DFT results

- O6OsSr3 [#14]: r2SCAN E_form -2.43 eV per atom
- Ca4VO5 [R-3m]: r2SCAN E_form -3.00 eV per atom